Calculated properties

Ca₃O₆Sc₂ [I4/mmm, no. 139] | vdW-DF2 | wavenumber of the lowest-lying optical phonon at the Brillouin zone centre (negative if imaginary): -108.1 cm-1
Sr2CaGaN3 [P4/mmm] | DFT (r2SCAN) (remark: doubtful) | wavenumber of the lowest-lying optical phonon at the Brillouin zone centre (negative if imaginary): 48.05 cm-1
CrIn₂O₈Sb [Cmmm, no. 65] | SevenNet-0 (machine-learned potential) | wavenumber of the lowest-lying optical phonon at the Brillouin zone centre (negative if imaginary): 76.52 cm-1
PtCu2Al [P4/mmm] | EAM (force field) (remark: doubtful: it relaxed to a cell whose proportions differ from the given one's by over 8%) | wavenumber of the lowest-lying optical phonon at the Brillouin zone centre (negative if imaginary): 122.4 cm-1
CSi₃ [P6̄m2, no. 187], +1.5% biaxial strain in the (0001) plane | hybrid DFT (HSE06) | wavenumber of the lowest-lying optical phonon at the Brillouin zone centre (negative if imaginary): 86.99 cm-1
ordered Cd₀.₈Zn₀.₂S₀.₂Te₀.₈ [R3m, no. 160], -1.5% biaxial strain in the (11-20) plane | Stillinger-Weber (force field) | wavenumber of the lowest-lying optical phonon at the Brillouin zone centre (negative if imaginary): 32.04 cm-1
BaBrClH [Pm, no. 6], -1% biaxial strain in the (001) plane | DFT (PBEsol) | wavenumber of the lowest-lying optical phonon at the Brillouin zone centre (negative if imaginary): 45.45 cm-1 | mean high-frequency relative permittivity: 3.346 | static refractive index n(0) averaged over directions: 1.829
Ag₂BaNi₃ [P6/mmm, no. 191], on the lattice of BaPt3Ag2 | DFT (r2SCAN) | wavenumber of the lowest-lying optical phonon at the Brillouin zone centre (negative if imaginary): 11.70 cm-1
Al₄Cu₃Ru [Cmmm, no. 65] | DFT (PBEsol) | wavenumber of the lowest-lying optical phonon at the Brillouin zone centre (negative if imaginary): 103.2 cm-1 | λ: 0.466 | mean free path of electrons at room temperature: 10.69 nm
BiSBr [P21/m] | HSE06+D3 | wavenumber of the lowest-lying optical phonon at the Brillouin zone centre (negative if imaginary): 38.60 cm-1
BaNa₄P₂ [R3̄m, no. 166] | PET-MAD-S 1.6 (machine-learned potential) | wavenumber of the lowest-lying optical phonon at the Brillouin zone centre (negative if imaginary): 67.62 cm-1
Ge₄MoV [C2/m, no. 12] | DFT (PBEsol) | wavenumber of the lowest-lying optical phonon at the Brillouin zone centre (negative if imaginary): 138.9 cm-1
Pd₃Rh [Pm3̄m, no. 221] | DFT (PBEsol) | wavenumber of the lowest-lying optical phonon at the Brillouin zone centre (negative if imaginary): 166.1 cm-1 | λ: 0.334 | mean free path of electrons at room temperature: 6.899 nm
Rh₃Sn [I4/mmm, no. 139], -3% biaxial strain in the (100) plane | DFT (r2SCAN) | wavenumber of the lowest-lying optical phonon at the Brillouin zone centre (negative if imaginary): 138.1 cm-1
Mo₅Ta [P2/m, no. 10], +1% uniaxial strain along [100] | DFT (r2SCAN) | wavenumber of the lowest-lying optical phonon at the Brillouin zone centre (negative if imaginary): 162.4 cm-1
Al₃InN₆Sc₂ [P3̄m1, no. 164], +0.8% biaxial strain in the (0001) plane | DFT (PBEsol) | wavenumber of the lowest-lying optical phonon at the Brillouin zone centre (negative if imaginary): 93.20 cm-1 | average lattice thermal conductivity at room temperature: 11.00 W/(m K) | lattice contribution to the thermal conductivity normal to the c axis at room temperature: 11.91 W/(m K) | lattice thermal conductivity in the c direction at room temperature: 9.189 W/(m K) | average lattice thermal conductivity of the isotopically pure crystal at room temperature: 11.01 W/(m K)
BaO₂Zn [P3₁21, no. 152], -2% uniaxial strain along [1-100] | hybrid DFT (HSE06) | wavenumber of the lowest-lying optical phonon at the Brillouin zone centre (negative if imaginary): 70.12 cm-1
Au₂InPdSb [P3m1, no. 156] | hybrid DFT (HSE06) | wavenumber of the lowest-lying optical phonon at the Brillouin zone centre (negative if imaginary): 69.26 cm-1
Cu₅Si [Cmmm, no. 65] | SevenNet-0 (machine-learned potential) | wavenumber of the lowest-lying optical phonon at the Brillouin zone centre (negative if imaginary): 111.5 cm-1
ordered CdSn₀.₅Ge₀.₅P₂ [I4̄, no. 82], +1.2% biaxial strain in the (100) plane | MACE-MPA-0+D3(BJ) (machine-learned potential) | wavenumber of the lowest-lying optical phonon at the Brillouin zone centre (negative if imaginary): 50.56 cm-1
BiGaO₄ [Cmmm, no. 65], +6.75% shear strain between [100] and [001] | DFT (PBEsol) (remark: doubtful) | wavenumber of the lowest-lying optical phonon at the Brillouin zone centre (negative if imaginary): 85.06 cm-1
CdIn₂O₆Pb [R3̄, no. 148] | PET-MAD-S 1.6 (machine-learned potential) | wavenumber of the lowest-lying optical phonon at the Brillouin zone centre (negative if imaginary): 84.43 cm-1 | average lattice thermal conductivity at room temperature: 5.938 W/(m K) | lattice contribution to the thermal conductivity normal to the c axis at room temperature: 6.223 W/(m K) | lattice thermal conductivity in the c direction at room temperature: 5.370 W/(m K) | average lattice thermal conductivity of the isotopically pure crystal at room temperature: 5.960 W/(m K)
GaIr₂Ta [I4/mmm, no. 139] | hybrid DFT (HSE06) | wavenumber of the lowest-lying optical phonon at the Brillouin zone centre (negative if imaginary): 116.4 cm-1
δ′-NTi₂ [I4₁/amd, no. 141] | GFN1-xTB (tight binding) | wavenumber of the lowest-lying optical phonon at the Brillouin zone centre (negative if imaginary): 197.7 cm-1